DFT results

With rVV10, we obtain for Ge1 Pb1 Se2 Sn2 Te2 (No. 6) (biaxial ε_∥ = -1.6%, (001) plane) a calculated minimum direct energy gap of 0.317 eV.
With HSE, we obtain for Ba2 Bi1 O6 Sn1 (No. 225) (remark: doubtful: it includes the strain energy of another functional's geometry) a formation energy per atom of -2.02 eV atom⁻¹.
With PET-OMat-S (machine-learned potential), we obtain for Al1 Au1 La1 Si2 (No. 107) a polycrystalline shear modulus in the Voigt-Reuss-Hill approximation of 32.20 GPa, a Young's modulus (Voigt–Reuss–Hill average) of 86.42 GPa, a second-order elastic constant C11 of 119.7 GPa, a second-order elastic constant C12 of 83.46 GPa, a second-order elastic constant C13 of 68.76 GPa and a second-order elastic constant C33 of 138.6 GPa.
With revPBE0+SOC, we obtain for Pt1 S6 Sn2 (No. 12) a calculated minimum direct energy gap of 2.845 eV.